| Crystal | Case | Theory | Remark | Result |
|---|---|---|---|---|
| dissociation of adsorbed CH₃C(CH)OH into adsorbed CH₃C(CH)O and H on Ir(111) | - | harmonic transition-state theory on RPBE//rev-vdW-DF2 | - | log₁₀ of the forward rate constant kf (s⁻¹) at 200 °C 12.8; log₁₀ of the forward rate constant kf (s⁻¹) at 300 °C 13.0; log₁₀ of the forward rate constant kf (s⁻¹) at 400 °C 13.1; log10 of the reverse rate constant in s⁻¹ at 300 °C, per site at unit coverages 5.5 |
| gaseous SbO2Cl⁻ | doublet, anion of: chlorodioxoantimony | ωB97X-D3(BJ) | - | Sb–O interatomic distance (central atom to ligand) 1.841 angstrom; antimony–chlorine distance 2.452 angstrom; Cl–Sb–O angle 104 deg; oxygen–antimony–oxygen angle 119 deg |
| methylated amorphous SiO2 (a model of SiOCH), with 2.8 Si-CH3 and 1.4 OH per nm² | reaction OH* + tBuCOOH → O2CtBu* + H2O (tBuCOOH = pivalic acid), 1.45 nm² cell | r2SCAN+rVV10 | not checked against measurements; one patch of a glass that a learned potential made; the slab may have a lower form | reaction energy from the separated reactants to the adsorbed products -0.20 eV; reaction energy from the separated reactants to the separated products -0.04 eV; energy of desorption of the volatile product 0.15 eV |
| a-InGaZnO₄ (low density, 5.53 g/cc) | In atom (bonded to 5 O at 2.07 to 2.18 Å), defect-free, melt-quenched sample 7 | LAK on r2SCAN geometries | such values missed their lab check, which had only other elements; a learned potential made the glass | ¹¹⁵In quadrupolar coupling constant C_Q 283 MHz |